First-principles data

According to r2SCAN, wolframite-type MoMgO4 has a D_calc of 4.69 g/cm^3, a signed distance to the hull of all other phases (positive above) of 6 meV per atom and a cohesive energy E_c of 5.60 eV atom⁻¹.
At the HSE06 level, CaMg28HgCr2O32 (Fmmm) shows a theoretical VBM–CBM gap of 2.0 eV.
According to r2SCAN, hexagonal AlNiHo (P-62m) has an E_form of -0.6 eV atom⁻¹.
At the r²SCAN+rVV10 level, the (111) surface of PtTe7Se32 (P1) shows a specific surface energy of 0.2 J m-2.
At the HSE06 level, B-Nb2O5 (C2/c) shows a theoretical VBM–CBM gap of 4.1 eV. As measured, Nb2O5 (phase not stated) has a band gap of 3.4 eV (n-type).
According to r2SCAN, interstitial P in Pt2Si (I4/mmm) (remark: with the framework broken) has a binding energy of a single interstitial P atom of -2.84 eV.
According to r²SCAN+rVV10, monoclinic Cd11MoAs24 (P2) has a D_calc of 5.84 g/cm^3, a signed distance to the hull of all other phases (positive above) of 86 meV per atom and a cohesive energy E_c of 2.67 eV atom⁻¹.
According to r²SCAN+rVV10, trigonal HfLaSbO6 (P312) has a bulk modulus B_0 of 142 GPa.